Relaxed structures from a DFT study of Cu on Zn's site at the Zn core of the 30° Shockley partial in ZnS (F-43m)

They can include metastable forms and reference structures, such as a clean host or a free molecule. Learned potentials proposed many of the starting structures, and made any amorphous part.

The defect in the dipole's cell (CuS288Zn287, net moment 1 μB), relaxed in r2SCAN:
576
Lattice="20.4859 -18.6917 0.9476 19.2474 18.6917 -1.1336 0 0 15.2456" pbc="T T T"
Zn 12.667 9.684 -0.465
Zn 25.9 9.753 -0.527
S 12.691 12.035 -0.463
S 25.892 12.069 -0.487
S 21.551 5.832 -0.365
Zn 17.108 6.58 -0.366
Zn 23.737 6.629 -0.424
S 17.097 8.92 -0.401
S 23.71 8.953 -0.443
Zn 19.299 9.707 -0.395
S 19.314 12.043 -0.377
Zn 14.906 12.803 -0.39
Zn 21.515 12.84 -0.404
Zn 21.62 3.503 -0.278
S 21.555 15.173 -0.339
Zn 17.174 15.936 -0.302
S 24.051 -0.39 -0.07
Zn 13.032 0.357 -0.059
Zn 19.623 0.387 -0.087
Zn 26.225 0.425 -0.034
S 22.012 -3.497 0.093
Zn 17.571 -2.73 0.103
Zn 24.21 -2.723 0.119
S 15.396 -3.522 0.19
S 28.756 -3.439 0.221
Zn 15.448 -5.844 0.261
Zn 28.739 -5.803 0.305
S 11.004 -0.559 0.301
S 13.272 -6.663 0.389
Zn 11.037 -2.81 0.427
Zn 31 -2.713 0.537
Zn 8.85 -5.863 0.557
S 8.836 -3.554 0.635
S 35.442 -3.546 0.627
Zn 4.513 -2.712 0.743
S 31.144 -0.394 0.779
S 37.779 -0.415 0.758
Zn 9.021 0.383 0.848
Zn 35.6 0.372 0.807
S 4.598 -0.376 0.854
Zn 2.426 0.41 0.913
S 35.752 2.704 0.985
Zn 4.824 3.525 1.08
Zn 31.418 3.588 1.121
S 9.302 2.707 1.168
S 31.451 5.897 1.186
Zn 7.111 6.617 1.228
Cu 29.264 0.629 1.318
S 29.256 2.843 1.347
Zn 11.564 3.386 1.426
S 11.556 5.763 1.397
Zn 27.025 6.681 1.356
S 13.774 8.903 1.448
S 27.009 8.991 1.369
Zn 24.808 12.862 1.431
S 18.238 5.82 1.546
S 24.852 5.855 1.478
Zn 13.764 6.549 1.486
Zn 20.433 6.605 1.538
S 20.41 8.937 1.509
Zn 15.982 9.683 1.502
Zn 22.606 9.732 1.468
S 16.007 12.028 1.516
S 22.61 12.061 1.494
Zn 18.215 12.816 1.533
S 16.116 2.703 1.597
S 22.737 2.719 1.635
Zn 18.306 3.485 1.629
Zn 24.902 3.531 1.554
S 18.264 15.154 1.597
Zn 20.473 15.959 1.576
S 20.737 -0.398 1.831
Zn 16.336 0.374 1.831
Zn 22.91 0.392 1.809
S 14.183 -0.418 1.883
S 27.372 -0.37 1.856
S 23.085 -15.946 2.019
S 18.692 -3.508 2.015
S 25.357 -3.489 2.036
Zn 20.879 -2.728 1.987
Zn 18.703 -15.179 2.058
S 18.766 -12.847 2.13
S 25.373 -12.825 2.106
Zn 20.969 -12.054 2.098
S 20.989 -9.719 2.121
Zn 23.193 -8.939 2.121
S 23.187 -6.6 2.09
Zn 18.751 -5.836 2.097
Zn 25.392 -5.829 2.122
Zn 14.275 -2.739 2.094
Zn 27.562 -2.684 2.074
Zn 14.407 -12.052 2.218
S 27.62 -9.722 2.18
Zn 16.588 -8.944 2.175
S 16.562 -6.621 2.163
S 29.849 -6.607 2.225
S 14.397 -9.738 2.263
Zn 29.836 -8.969 2.272
Zn 12.164 -5.899 2.305
S 12.135 -3.602 2.311
Zn 9.969 -8.949 2.397
S 9.953 -6.639 2.447
Zn 32.072 -5.872 2.384
S 32.112 -3.523 2.445
Zn 34.341 -2.76 2.533
S 5.586 -3.505 2.636
Zn 7.796 -2.71 2.562
S 7.855 -0.383 2.708
S 34.465 -0.418 2.693
Zn 32.289 0.406 2.667
Zn 38.881 0.389 2.671
S 1.327 -0.393 2.811
Zn 5.704 0.415 2.768
Zn 34.679 3.506 2.896
S 32.482 2.721 2.995
S 5.926 2.75 2.986
Zn 8.177 3.482 3.062
S 8.213 5.834 3.14
Zn 30.342 6.665 3.1
Zn 28.142 3.624 3.208
S 10.454 8.924 3.244
S 28.136 5.928 3.253
Zn 10.444 6.56 3.285
Zn 12.668 9.685 3.346
Zn 25.9 9.754 3.286
S 12.691 12.037 3.347
S 25.892 12.069 3.326
S 12.754 2.67 3.377
S 14.905 5.801 3.404
S 21.551 5.832 3.447
Zn 17.108 6.579 3.444
Zn 23.736 6.629 3.385
S 17.098 8.92 3.41
S 23.71 8.954 3.369
Zn 19.3 9.707 3.416
S 19.314 12.043 3.434
Zn 14.907 12.804 3.42
Zn 21.516 12.84 3.407
S 19.439 2.714 3.549
S 26.012 2.746 3.464
Zn 14.957 3.457 3.478
Zn 21.619 3.503 3.53
S 21.556 15.173 3.472
Zn 17.175 15.937 3.508
S 24.014 -0.398 3.74
Zn 19.623 0.387 3.723
Zn 26.16 0.423 3.653
S 17.454 -0.403 3.75
Zn 13.032 0.357 3.753
Zn 21.993 -15.167 3.929
S 22.008 -3.501 3.905
Zn 17.571 -2.731 3.914
Zn 24.206 -2.731 3.916
S 19.784 -15.967 3.957
S 22.063 -12.83 4
Zn 17.678 -12.061 4.043
Zn 24.275 -12.05 4.011
S 24.303 -9.706 4.03
Zn 19.883 -8.945 4.029
S 19.866 -6.612 4.004
S 26.526 -6.586 4.039
Zn 22.063 -5.836 3.988
S 15.396 -3.522 4.001
S 28.75 -3.441 4.022
S 15.481 -12.859 4.112
S 17.686 -9.732 4.075
Zn 26.516 -8.938 4.077
Zn 15.448 -5.844 4.072
Zn 28.738 -5.811 4.11
S 11.004 -0.559 4.112
Zn 13.289 -8.973 4.178
S 13.271 -6.663 4.2
Zn 11.037 -2.81 4.238
S 11.079 -9.716 4.289
Zn 30.986 -2.766 4.342
Zn 8.85 -5.863 4.368
S 8.836 -3.554 4.447
S 35.442 -3.544 4.435
Zn 4.514 -2.712 4.555
S 31.191 -0.403 4.617
S 37.77 -0.413 4.567
Zn 35.59 0.377 4.601
S 4.599 -0.376 4.666
Zn 2.427 0.41 4.724
Zn 9.022 0.384 4.66
S 35.747 2.707 4.793
Zn 4.824 3.525 4.892
Zn 31.459 3.58 4.907
Zn 29.238 0.621 5.02
S 9.302 2.707 4.979
S 31.444 5.884 4.993
Zn 7.111 6.618 5.04
S 29.245 2.867 5.14
Zn 11.565 3.386 5.237
S 11.556 5.764 5.209
Zn 27.022 6.678 5.164
S 27.008 8.988 5.183
Zn 24.808 12.863 5.243
S 24.849 5.856 5.291
Zn 13.765 6.549 5.298
Zn 20.432 6.605 5.349
S 13.774 8.904 5.259
S 20.41 8.938 5.321
Zn 15.982 9.684 5.312
Zn 22.606 9.733 5.28
S 16.007 12.029 5.326
S 22.61 12.061 5.306
Zn 18.215 12.816 5.343
S 16.116 2.703 5.409
S 22.735 2.721 5.448
Zn 18.305 3.485 5.441
Zn 24.896 3.535 5.353
S 18.238 5.82 5.357
S 18.264 15.155 5.407
Zn 20.473 15.959 5.387
S 20.733 -0.399 5.646
S 27.322 -0.382 5.628
Zn 16.335 0.374 5.643
Zn 22.901 0.397 5.625
S 14.182 -0.419 5.695
S 23.085 -15.945 5.831
S 18.691 -3.509 5.827
S 25.359 -3.482 5.846
Zn 20.877 -2.729 5.799
Zn 18.701 -15.179 5.868
S 18.765 -12.847 5.941
S 25.373 -12.825 5.917
Zn 20.968 -12.054 5.909
S 20.989 -9.718 5.933
Zn 23.193 -8.939 5.932
S 23.188 -6.598 5.901
Zn 18.75 -5.838 5.908
Zn 25.393 -5.83 5.932
Zn 14.275 -2.74 5.905
Zn 27.572 -2.734 5.885
Zn 14.405 -12.057 6.025
S 27.62 -9.721 5.991
Zn 16.586 -8.947 5.985
S 16.56 -6.623 5.975
S 29.849 -6.606 6.036
S 14.394 -9.743 6.074
Zn 29.837 -8.969 6.083
Zn 12.164 -5.899 6.116
S 12.134 -3.603 6.123
Zn 9.968 -8.95 6.207
Zn 32.074 -5.876 6.195
S 9.953 -6.64 6.259
S 32.112 -3.52 6.257
Zn 34.349 -2.77 6.344
S 5.586 -3.505 6.447
Zn 7.796 -2.71 6.374
S 7.856 -0.383 6.519
S 34.484 -0.424 6.508
Zn 32.343 0.42 6.536
Zn 38.878 0.39 6.479
S 1.325 -0.393 6.621
Zn 5.705 0.415 6.579
Zn 34.688 3.512 6.708
S 32.478 2.732 6.81
S 5.926 2.75 6.797
Zn 8.177 3.482 6.874
Zn 30.347 6.662 6.912
S 8.213 5.835 6.951
Zn 28.126 3.621 7.06
S 28.14 5.915 7.06
Zn 10.444 6.56 7.097
S 10.454 8.924 7.055
Zn 25.899 9.753 7.098
S 25.891 12.068 7.138
S 12.754 2.67 7.189
S 14.905 5.801 7.216
Zn 23.734 6.63 7.198
S 17.097 8.92 7.221
S 23.709 8.954 7.181
Zn 12.668 9.684 7.157
Zn 19.299 9.707 7.227
S 12.691 12.038 7.159
S 19.314 12.044 7.245
Zn 14.908 12.801 7.232
Zn 21.515 12.841 7.218
S 26.006 2.746 7.276
Zn 14.956 3.457 7.29
Zn 21.618 3.505 7.343
S 21.55 5.833 7.259
Zn 17.108 6.58 7.256
S 21.555 15.174 7.283
Zn 17.177 15.936 7.32
S 19.439 2.714 7.361
S 24.027 -0.398 7.548
Zn 19.62 0.387 7.538
Zn 26.165 0.439 7.502
S 17.452 -0.404 7.563
Zn 13.031 0.356 7.564
Zn 21.992 -15.167 7.74
S 22.01 -3.499 7.716
Zn 17.57 -2.732 7.726
Zn 24.207 -2.734 7.733
S 19.782 -15.966 7.767
S 22.063 -12.83 7.811
Zn 24.275 -12.049 7.823
S 24.304 -9.706 7.841
Zn 19.883 -8.944 7.84
S 19.866 -6.611 7.815
Zn 22.063 -5.836 7.8
S 15.395 -3.524 7.813
S 28.751 -3.44 7.838
S 15.478 -12.856 7.923
Zn 17.678 -12.06 7.854
S 17.685 -9.731 7.886
Zn 26.516 -8.938 7.889
S 26.526 -6.584 7.851
Zn 15.447 -5.846 7.884
Zn 28.74 -5.818 7.924
S 11.005 -0.56 7.929
Zn 13.288 -8.975 7.989
S 13.27 -6.666 8.011
Zn 11.037 -2.81 8.05
S 11.079 -9.721 8.099
Zn 8.849 -5.863 8.18
S 35.443 -3.545 8.248
Zn 30.992 -2.771 8.161
S 8.835 -3.555 8.259
Zn 4.513 -2.712 8.366
S 31.188 -0.401 8.436
S 37.776 -0.414 8.379
Zn 35.602 0.379 8.423
S 4.598 -0.375 8.476
Zn 2.426 0.411 8.534
Zn 9.021 0.384 8.471
S 35.746 2.709 8.606
Zn 4.824 3.525 8.703
Zn 31.466 3.59 8.736
S 9.302 2.707 8.79
S 31.445 5.889 8.808
Zn 29.257 0.621 8.939
Zn 7.111 6.618 8.851
S 29.251 2.868 8.968
Zn 11.564 3.386 9.049
S 11.555 5.763 9.02
Zn 27.024 6.673 8.978
S 27.01 8.983 8.992
S 24.85 5.854 9.102
Zn 13.764 6.549 9.109
S 13.774 8.903 9.07
S 20.409 8.938 9.132
Zn 15.982 9.683 9.124
Zn 22.604 9.733 9.092
S 16.007 12.027 9.138
S 22.609 12.062 9.117
Zn 24.807 12.863 9.054
S 16.116 2.703 9.22
Zn 24.894 3.536 9.18
S 18.237 5.82 9.169
Zn 20.431 6.605 9.162
Zn 18.215 12.816 9.155
S 18.265 15.154 9.219
Zn 20.474 15.959 9.199
S 22.736 2.719 9.259
Zn 18.305 3.486 9.253
S 27.321 -0.383 9.446
Zn 22.907 0.395 9.44
S 14.183 -0.419 9.507
S 20.738 -0.399 9.456
Zn 16.335 0.374 9.456
S 23.084 -15.945 9.641
S 18.692 -3.508 9.638
Zn 20.879 -2.729 9.612
Zn 18.703 -15.178 9.68
S 25.373 -12.824 9.728
Zn 20.968 -12.054 9.721
S 20.989 -9.718 9.744
Zn 23.193 -8.939 9.744
S 23.188 -6.598 9.713
Zn 18.75 -5.837 9.72
Zn 25.394 -5.832 9.747
S 25.359 -3.483 9.66
Zn 14.275 -2.74 9.717
Zn 27.572 -2.744 9.71
S 18.764 -12.846 9.753
Zn 14.408 -12.054 9.84
S 27.62 -9.721 9.803
Zn 16.586 -8.946 9.797
S 16.56 -6.623 9.786
S 29.85 -6.605 9.849
S 14.394 -9.741 9.886
Zn 29.837 -8.97 9.896
Zn 12.164 -5.901 9.927
S 12.134 -3.604 9.935
Zn 9.969 -8.952 10.019
Zn 32.075 -5.877 10.01
S 9.953 -6.643 10.07
S 32.112 -3.52 10.072
Zn 34.35 -2.77 10.158
Zn 7.796 -2.71 10.185
S 5.585 -3.505 10.258
S 7.855 -0.383 10.331
S 34.486 -0.424 10.32
Zn 38.884 0.391 10.291
S 1.329 -0.393 10.432
Zn 5.704 0.415 10.39
Zn 32.347 0.424 10.375
Zn 34.692 3.514 10.525
S 32.481 2.735 10.629
S 5.926 2.75 10.608
Zn 8.176 3.482 10.685
Zn 30.347 6.662 10.733
S 8.213 5.834 10.763
Zn 28.128 3.621 10.902
S 28.14 5.915 10.874
Zn 10.444 6.56 10.908
S 10.454 8.924 10.867
Zn 25.899 9.752 10.907
S 25.891 12.068 10.948
S 12.754 2.67 11
S 14.905 5.801 11.027
Zn 23.734 6.629 11.012
S 17.097 8.92 11.033
S 23.709 8.953 10.992
Zn 12.668 9.683 10.969
Zn 19.298 9.707 11.039
S 12.692 12.035 10.971
Zn 14.908 12.801 11.044
Zn 21.515 12.841 11.03
S 26.008 2.742 11.09
Zn 14.956 3.457 11.101
S 21.55 5.832 11.069
Zn 17.107 6.58 11.068
S 19.313 12.044 11.057
S 21.555 15.174 11.095
Zn 17.177 15.936 11.132
S 19.44 2.714 11.172
Zn 21.619 3.503 11.158
Zn 26.169 0.435 11.342
S 17.456 -0.403 11.374
S 24.029 -0.399 11.361
Zn 13.031 0.356 11.376
Zn 19.626 0.387 11.351
S 22.011 -3.499 11.528
Zn 17.571 -2.731 11.538
S 19.783 -15.965 11.578
Zn 21.993 -15.166 11.552
S 22.063 -12.829 11.622
Zn 24.275 -12.049 11.634
S 19.866 -6.611 11.627
Zn 22.064 -5.835 11.613
S 15.396 -3.523 11.624
Zn 24.208 -2.734 11.552
S 15.48 -12.854 11.736
Zn 17.679 -12.059 11.667
S 17.685 -9.73 11.697
S 24.304 -9.705 11.652
Zn 19.884 -8.944 11.652
Zn 26.516 -8.938 11.701
S 26.526 -6.584 11.664
Zn 15.447 -5.845 11.696
Zn 28.74 -5.816 11.74
S 28.752 -3.439 11.654
S 11.004 -0.56 11.735
Zn 13.289 -8.974 11.802
S 13.271 -6.665 11.823
S 11.079 -9.721 11.912
Zn 11.037 -2.811 11.861
Zn 8.849 -5.863 11.991
Zn 30.993 -2.762 11.981
S 8.835 -3.555 12.07
S 35.444 -3.547 12.06
Zn 4.513 -2.712 12.178
S 37.782 -0.415 12.188
Zn 35.609 0.38 12.236
S 4.598 -0.375 12.289
S 31.187 -0.399 12.254
Zn 2.427 0.411 12.347
Zn 9.021 0.384 12.282
S 35.749 2.71 12.419
Zn 4.824 3.525 12.515
S 9.302 2.707 12.602
Zn 31.465 3.586 12.566
S 31.446 5.889 12.623
Zn 7.111 6.617 12.662
S 29.253 2.872 12.797
S 11.555 5.763 12.831
Zn 27.022 6.677 12.792
S 27.009 8.987 12.801
Zn 29.276 0.623 12.858
Zn 11.564 3.386 12.86
S 24.851 5.851 12.912
Zn 13.764 6.549 12.921
S 13.774 8.903 12.882
S 20.41 8.937 12.943
Zn 15.982 9.683 12.936
Zn 22.605 9.733 12.903
S 22.609 12.061 12.928
Zn 24.808 12.863 12.865
S 16.116 2.703 13.031
Zn 24.901 3.53 13.004
S 18.238 5.82 12.98
Zn 20.432 6.605 12.974
S 16.007 12.028 12.95
Zn 18.214 12.816 12.967
S 18.264 15.154 13.031
Zn 20.473 15.959 13.011
S 22.738 2.718 13.07
Zn 18.306 3.485 13.064
S 14.182 -0.419 13.318
S 20.745 -0.397 13.269
S 27.318 -0.384 13.266
Zn 16.335 0.374 13.266
Zn 22.919 0.394 13.263
S 18.693 -3.507 13.449
Zn 20.88 -2.727 13.424
S 23.084 -15.945 13.453
Zn 18.704 -15.178 13.493
S 25.373 -12.825 13.54
Zn 20.969 -12.053 13.532
S 23.189 -6.597 13.524
Zn 18.751 -5.836 13.532
S 25.361 -3.482 13.473
Zn 14.275 -2.739 13.528
Zn 27.577 -2.738 13.534
S 18.766 -12.845 13.564
S 20.99 -9.717 13.555
S 27.619 -9.722 13.614
Zn 16.587 -8.946 13.61
Zn 23.194 -8.938 13.556
S 16.561 -6.622 13.597
Zn 25.394 -5.829 13.561
Zn 14.407 -12.054 13.655
S 14.395 -9.741 13.698
Zn 29.836 -8.969 13.708
S 29.849 -6.607 13.662
Zn 12.164 -5.9 13.739
S 12.134 -3.603 13.746
Zn 9.968 -8.95 13.831
Zn 32.073 -5.875 13.82
S 9.953 -6.64 13.881
S 32.114 -3.527 13.882
Zn 34.346 -2.768 13.969
Zn 7.796 -2.71 13.996
S 5.585 -3.505 14.07
S 7.856 -0.383 14.142
S 34.501 -0.426 14.125
Zn 38.881 0.39 14.106
S 1.327 -0.393 14.245
Zn 5.705 0.415 14.202
Zn 32.353 0.405 14.222
Zn 34.684 3.512 14.339
S 32.486 2.731 14.449
S 5.926 2.75 14.42
Zn 8.177 3.482 14.497
Zn 30.343 6.665 14.548
S 8.213 5.834 14.574
S 28.137 5.927 14.682
Zn 10.444 6.56 14.72
S 10.454 8.923 14.678
S 12.754 2.67 14.811
Zn 28.142 3.626 14.753
S 14.905 5.801 14.838
S 26.014 2.736 14.903
Zn 14.957 3.457 14.913
S 19.44 2.714 14.983
S 17.454 -0.403 15.184
S 19.784 -15.966 15.391
Zn 21.993 -15.167 15.363
S 22.063 -12.83 15.434
Zn 24.275 -12.049 15.446
S 19.867 -6.61 15.438
Zn 22.065 -5.833 15.425
S 15.483 -12.855 15.548
Zn 17.68 -12.059 15.478
S 17.687 -9.73 15.509
S 24.304 -9.706 15.464
Zn 19.884 -8.943 15.463
Zn 26.517 -8.937 15.512
S 26.527 -6.586 15.474
Zn 13.289 -8.972 15.614
S 11.08 -9.716 15.722
